Simulation summary

reduced-density amorphous InGaZnO₄ (ρ = 4.75 g cm⁻³), Ga atom (neighbours O at 1.84, 1.85 and 1.86 Å; H at 1.59 Å; nearest metal Zn at 2.88 Å; 1.59 Å from the defect) at an O vacancy holding one H (charge -1; as H on metal; the missing O was bonded to 1 In and 2 Ga; nearest metals Ga at 1.6 Å, Ga at 1.8 Å, In at 2.3 Å, Zn at 3.2 Å and Zn at 3.2 Å) by r2SCAN ΔSCF (remark: not checked against measurements; a learned potential made the glass; metals trap two of the electrons, and in HSE06 such forms are almost never as stable as charge +1; without the cell's charged background, about 0.2 eV higher per unit of positive charge) -> Ga 2p XPS binding energy shift vs. the mean over Ga atoms in the defect-free film -0.29 eV